Calculated properties

Compound, Symmetry, Method, Mean electronic dielectric constant ε_∞, Mean long-wavelength refractive index, Birefringence n_∥ − n_⊥ relative to the optic axis
KAgF₂, No. 194, PBEsol+D3(BJ), 2.761, 1.661, -0.041